Computed values

MnP-type PdSi (space group Pnma)
functional: r2SCAN
remark: not checked against measurements
electron-phonon coupling strength λ: 0.368
λ_tr (∥ a): 0.423
transport e-ph coupling strength in the b direction, λ_tr,b: 0.444
λ_tr along the c axis: 0.362
ω_log: 16.9 meV

θ-TaN (space group P-6m2)
functional: RPBE
remark: not checked against measurements
electron-phonon coupling strength λ: 0.0373
λ_tr (∥ a): 0.0372
λ_tr along the c axis: 0.0412
ω_log: 17.7 meV

PdAl2 (space group Fm-3m)
functional: PBEsol
remark: not checked against measurements
electron-phonon coupling strength λ: 0.384
λ_tr: 0.381
ω_log: 17.5 meV

bcc W
functional: r2SCAN
remark: not checked against measurements
electron-phonon coupling strength λ: 0.254
λ_tr: 0.257
ω_log: 19.4 meV
expt.: electron–phonon coupling constant 0.28 (bulk value)

D022 Al3Hf (space group I4/mmm), D022 structure
functional: PBEsol
remark: not checked against measurements
electron-phonon coupling strength λ: 0.205
λ_tr (∥ a): 0.219
λ_tr along the c axis: 0.201
ω_log: 23.2 meV

CPbTi2 MAX phase
functional: r2SCAN
remark: not checked against measurements
electron-phonon coupling strength λ: 0.355
λ_tr (∥ a): 0.393
λ_tr along the c axis: 0.406
ω_log: 26.0 meV

D023 Al3Zr (space group I4/mmm), Al3Zr-type structure
functional: r2SCAN
remark: not checked against measurements
electron-phonon coupling strength λ: 0.184
λ_tr (∥ a): 0.196
λ_tr along the c axis: 0.203
ω_log: 26.5 meV

Cu4MgY (space group F-43m)
functional: PBEsol
remark: not checked against measurements
electron-phonon coupling strength λ: 0.243
λ_tr: 0.244
ω_log: 15.9 meV

ScCo2Si2 (space group I4/mmm)
functional: PBEsol
remark: not checked against measurements
electron-phonon coupling strength λ: 0.232
λ_tr (∥ a): 0.265
λ_tr along the c axis: 0.259
ω_log: 26.2 meV

B2 RhZn
functional: r2SCAN
remark: not checked against measurements
electron-phonon coupling strength λ: 0.205
λ_tr: 0.214
ω_log: 14.3 meV

CdPt (space group P4/mmm)
functional: PBEsol
remark: not checked against measurements
electron-phonon coupling strength λ: 0.155
λ_tr (∥ a): 0.169
λ_tr along the c axis: 0.151
ω_log: 9.95 meV

Li2AuGa (space group F-43m)
functional: r2SCAN
remark: not checked against measurements
electron-phonon coupling strength λ: 0.473
λ_tr: 0.472
ω_log: 12.7 meV

L10 PdZn (space group P4/mmm)
functional: r2SCAN with spin–orbit coupling
remark: not checked against measurements
electron-phonon coupling strength λ: 0.178
λ_tr (∥ a): 0.178
λ_tr along the c axis: 0.214
ω_log: 13.2 meV

rock-salt NbC (space group Fm-3m)
functional: PBEsol
remark: not checked against measurements
electron-phonon coupling strength λ: 0.812
λ_tr: 1.06
ω_log: 28.3 meV
expt.: electron–phonon coupling constant 0.61

Pt2Si (space group I4/mmm)
functional: RPBE
remark: not checked against measurements
electron-phonon coupling strength λ: 0.261
λ_tr (∥ a): 0.172
λ_tr along the c axis: 0.356
ω_log: 11.4 meV

AgPt5Si (space group P4/mmm)
functional: r2SCAN with spin–orbit coupling
remark: not checked against measurements
electron-phonon coupling strength λ: 0.334
λ_tr (∥ a): 0.326
λ_tr along the c axis: 0.336
ω_log: 10.9 meV

B2Mo3 (space group P4/mbm)
functional: r2SCAN
remark: not checked against measurements
electron-phonon coupling strength λ: 0.679
λ_tr (∥ a): 0.675
λ_tr along the c axis: 0.706
ω_log: 26.5 meV

β-AlLi (space group Fd-3m)
functional: RPBE
remark: not checked against measurements
electron-phonon coupling strength λ: 0.277
λ_tr: 0.309
ω_log: 19.3 meV

Ag3Pt (space group Pm-3m)
functional: r2SCAN
remark: not checked against measurements
electron-phonon coupling strength λ: 0.124
λ_tr: 0.117
ω_log: 11.6 meV

B2 MgAg (space group Pm-3m)
functional: r2SCAN with spin–orbit coupling
remark: not checked against measurements
electron-phonon coupling strength λ: 0.236
λ_tr: 0.249
ω_log: 12.6 meV

RuSb (space group Pnma)
functional: PBEsol
remark: not checked against measurements
electron-phonon coupling strength λ: 0.691
λ_tr (∥ a): 0.891
transport e-ph coupling strength in the b direction, λ_tr,b: 0.679
λ_tr along the c axis: 0.842
ω_log: 11.7 meV

L10 AuCu (space group P4/mmm)
functional: RPBE
remark: not checked against measurements; the lattice has imaginary phonons at 295 K in one or more functionals
electron-phonon coupling strength λ: 0.211
λ_tr (∥ a): 0.210
λ_tr along the c axis: 0.209
ω_log: 9.12 meV

Mg2Ni3Si Laves phase
functional: r2SCAN
remark: not checked against measurements
electron-phonon coupling strength λ: 0.154
λ_tr (∥ a): 0.164
λ_tr along the c axis: 0.175
ω_log: 23.2 meV

MgAg2In (space group Fm-3m)
functional: r2SCAN
remark: not checked against measurements; the lattice has imaginary phonons at 295 K in one or more functionals
electron-phonon coupling strength λ: 0.318
λ_tr: 0.327
ω_log: 7.79 meV